Calculated properties

Compound	Space group	Case	Functional	Remark	Result	measured
HfSiC2	R3m, rhombohedral	-	DFT-PBEsol	doubtful	hole mass (harmonic mean over directions) 1.256 m_e	-
CdTe	-	(001) in-plane biaxial strain of +1.2%	DFT-r2SCAN	-	hole mass (harmonic mean over directions) 0.201 m_e; energy relative to the unstrained cell 1.062 meV/atom; mean in-plane stress, positive in tension 0.456 GPa	unstrained CdTe (zincblende, F-43m): hole mass 0.66 m_e (77 K)
α-BeSO4	-	(001) in-plane biaxial strain of -1.2%	GLLB-SC	doubtful	hole mass (harmonic mean over directions) 5.304 m_e	-
PbCl2	Fm-3m, cubic	-	optB88-vdW	-	hole mass (harmonic mean over directions) 1.477 m_e	-
BaCu2Se2	I4/mmm, tetragonal	(001) in-plane biaxial strain of -0.5%	DFT-PBEsol	doubtful	hole mass (harmonic mean over directions) 0.236 m_e	-
Tl2CdCl4	I4/mmm, tetragonal	same cell size and shape as Cs2CdCl4	DFT-PBEsol	doubtful	hole mass (harmonic mean over directions) 1.291 m_e	-
zincblende BAs	-	(111) in-plane biaxial strain of +1.2%	WC	-	hole mass (harmonic mean over directions) 0.231 m_e	-
CuAg3I4	P-43m, cubic	-	DFT-PBE	-	hole mass (harmonic mean over directions) 0.486 m_e; shear modulus (Hill average) 7.52 GPa; Young's modulus (Hill average) 20.74 GPa; highest zone-centre vibration of the computed cell 119.1 cm⁻¹; energy of mixing from CuI and AgI in the F-43m structure 4.678 meV/atom; Poisson's ratio (Hill average) 0.379	-
rocksalt CaSe	-	P = 1 GPa	MS2	-	hole mass (harmonic mean over directions) 0.437 m_e	-
KTaO3	Pm-3m, cubic	P = 5 GPa	DFT-PBE	doubtful	hole mass (harmonic mean over directions) 1.393 m_e	-
CdZnSSe	R3m, rhombohedral	-	DFT-PBE	-	hole mass (harmonic mean over directions) 0.262 m_e	-
2H-CuGaO2	-	-	rev-vdW-DF2	doubtful	hole mass (harmonic mean over directions) 2.473 m_e	-
zincblende HfC	-	-	vdW-DF-cx	doubtful: the gap is so narrow that the bands may be inverted	hole mass (harmonic mean over directions) 0.807 m_e	-
ZnCS3	R-3c, rhombohedral	-	DFT-PBEsol	-	hole mass (harmonic mean over directions) 0.740 m_e; shear modulus (Hill average) 27.21 GPa; Young's modulus (Hill average) 71.78 GPa; elastic constant C11 134.1 GPa; elastic constant C12 56.75 GPa	-
half-Heusler TaFeSb	-	-	WC	-	hole mass (harmonic mean over directions) 0.930 m_e; shear modulus (Hill average) 94.97 GPa; Young's modulus (Hill average) 244.2 GPa; elastic constant C11 351.8 GPa; elastic constant C12 109.0 GPa	-
GaB2N2P	I-4m2, tetragonal	(001) in-plane biaxial strain of +2.4%	DFT (LDA)	-	hole mass (harmonic mean over directions) 0.350 m_e; energy relative to the unstrained cell 13.22 meV/atom; mean in-plane stress, positive in tension 9.207 GPa	-
Ga2AlNP2	Imm2, orthorhombic	-	RPBE	-	hole mass (harmonic mean over directions) 0.248 m_e	-
rocksalt SrS	-	-1.2% strain applied along the [111] axis	DFT-PBEsol	-	hole mass (harmonic mean over directions) 0.569 m_e; energy relative to the unstrained cell 0.852 meV/atom; uniaxial stress, positive in tension -0.790 GPa	-
CaC2	I4/mmm	at 15 GPa	SCAN	doubtful	hole mass (harmonic mean over directions) 1.982 m_e	-
ordered In0.5Al0.5P	P3m1, trigonal	-	DFT-PBEsol	-	hole mass (harmonic mean over directions) 0.294 m_e; shear modulus (Hill average) 37.10 GPa; Young's modulus (Hill average) 95.68 GPa; elastic constant C11 128.8 GPa; elastic constant C12 53.98 GPa	-
ordered In0.5Al0.5Sb	P3m1, trigonal	-	WC	-	hole mass (harmonic mean over directions) 0.085 m_e	-
YTaO4	I-4m2, tetragonal	-	DFT-PBE	-	hole mass (harmonic mean over directions) 2.886 m_e	-
zincblende Si0.5Ge0.5	-	-	BLYP	-	hole mass (harmonic mean over directions) 0.093 m_e	-
A-La2O3	-	-1.2% strain applied along the [0001] axis	DFT-PBEsol	doubtful	hole mass (harmonic mean over directions) 1.798 m_e	-